First-principles data

ZrGa2-type TiAl2, +6.75% shear strain between [001] and [010] by LDA -> reflectivity at 589 nm 54.34 %, n at 589 nm 3.120, absorption index k at 589 nm 3.219, n at 193 nm 1.284, absorption index k at 193 nm 3.071
LaCuGa3 [I4mm, no. 107], +1% uniaxial strain along [110] by TPSS -> DOS near E_F (about ±0.2 eV) 0.334 states/eV per atom
Ni3Al [I4/mmm, no. 139] by PBEsol -> mean atomic volume 10.9 Å³ per atom
BaCuAg2In [I4mm] by r2SCAN -> DOS near E_F (about ±0.2 eV) 0.446 states/eV per atom
CdCo3O4 [R-3m, no. 166] by HISS -> magnetization M 0.00 μB/atom
BaTiV2O8 [P-3m1, no. 164] by CHGNet 0.3.0 (machine-learned potential) -> lowest zone-center optical phonon frequency (negative if imaginary) -30.90 cm^-1
Sc3AuGa3Ge2 [P-62m, no. 189], on the lattice of Sc3NiGa3Ge2 by HSE12s -> calculated E_g 0.00 eV
InBi [P2/m], P2/m order with 50% unlike pairs by PBEsol -> DOS near E_F (about ±0.4 eV) 0.466 states/eV per atom
Be2CdHgSe4 [I-42m, no. 121] by PBEsol -> mean atomic volume 22.2 Å³ per atom
CrInTe4 [P2/m, no. 10], -1.5% uniaxial strain along [010] by HSE06 -> magnetization M 0.00 μB/atom
Ir3Co5 [Pmm2, no. 25] by PBEsol+DMFT -> maximum PM-phase persistent d-shell moment 0.918 μB, maximum equal-time d-shell moment 1.670 μB, quasiparticle mass enhancement factor m*/m_b 1.842
ScIn2Al2N5 [R3m, no. 160] by PBEsol -> mean atomic volume 13.2 Å³ per atom
Zr6CuTe2 [P-62m, no. 189] by SG4 -> calculated E_g 0.00 eV
MgZn2HgSe4 [I-4] by TM -> directionally averaged hole effective mass (harmonic mean) 0.266 m0
AuCl3 [P21/c, no. 14] by HSE06+D3 -> calculated direct gap E_g,dir 2.707 eV
Ba4Rh2AuZn [P-6m2] by r2SCAN+rVV10 -> DOS near E_F (about ±0.2 eV) 0.774 states/eV per atom
CrPt4 [P-1, no. 2], -1.2% biaxial strain in the (100) plane by r2SCAN -> DOS near E_F (about ±0.4 eV) 1.104 states/eV per atom, highest spin moment of any atom 3.054 μB
Mn3Pt [P63/mmc, no. 194] by MACE-MPA-0 (machine-learned potential) -> E_f -0.19 eV/atom
Mg3NbIr4 [Cmmm] by HSE06 -> DOS near E_F (about ±0.4 eV) 0.232 states/eV per atom
LaLuAl2O6 [P-3m1, no. 164], at 15 GPa by HSE06+BSE -> RI at 589 nm (incl. excitons) 2.003
CsSbF4 [C2], on the lattice of CsAsF4 by LDA -> directionally averaged hole effective mass (harmonic mean) 5.896 m0
Ti3Ru2Al [P4/mmm, no. 123] by vdW-DF-cx -> DOS near E_F (about ±0.2 eV) 0.744 states/eV per atom
MnTeS2 [R-3m, no. 166], -2% biaxial strain in the (0001) plane by LDA -> elastic strain energy 8.296 meV atom⁻¹, mean in-plane stress σ_∥ (positive = tensile) -3.711 GPa
CaMnAl6 [P4/mmm, no. 123] by LDA -> Hill-averaged Poisson ratio 0.290, longitudinal sound speed in the polycrystalline material 6.548 km s⁻¹, shear sound speed (polycrystalline) 3.562 km s⁻¹, Θ_D (elastic) 450.3 K
Co7Si [Fm-3m] by PBEsol -> mean atomic volume 10.4 Å³ per atom
Ga6AlAsSb6 [Imm2, no. 44] by GAM -> calculated E_g 0.00 eV
Ti3NbNi2 [P4/mmm, no. 123] by PBEsol -> DOS near E_F (about ±0.2 eV) 1.294 states/eV per atom, elastic stiffness c11 178.4 GPa, elastic stiffness c12 186.1 GPa, elastic stiffness c13 129.2 GPa, elastic stiffness c33 185.1 GPa, elastic stiffness c44 51.83 GPa
Ga2AlPAs2 [Imm2, no. 44], -3% biaxial strain in the (010) plane, other dimensions held by PBEsol -> lowest zone-center optical phonon frequency (negative if imaginary) 66.22 cm^-1
PdNi2CoIn2 [Cmmm, no. 65] by PET-OMat-S (machine-learned potential) -> E_f 0.11 eV/atom
BaAgAlF6 [P312] by TPSS (remark: doubtful: it includes the strain energy of another functional's geometry) -> E_f -3.10 eV/atom
Tl2LiMnH6 [P-3m1, no. 164], at 2 GPa by r2SCAN -> mean atomic volume 11.8 Å³ per atom
NaGaAsH [P63mc, no. 186] by PBEsol -> density 3.799 g/cm3, ⟨d_NN⟩ 2.059 Å, cell length a 3.976 Å, unit cell dimension c 10.77 Å, average distance from the Ga site to its first coordination shell 1.680 Å